First-principles data

MoCoGe (molybdenum cobalt germanide) (space group Pnma, orthorhombic), (001) face, 6.9 Å film | HSE06 (remark: doubtful: it includes the strain energy of another functional's geometry) | surface energy: 2.47 J/m2
ordered Ga₀.₂Al₀.₈P₀.₄Sb₀.₁As₀.₅ (space group C2, monoclinic) | MACE-MPA-0 (machine-learned potential) | energy of mixing from GaAl4P2As3 and GaAl4P2Sb3 in the Imm2 structure: 7.186 meV/atom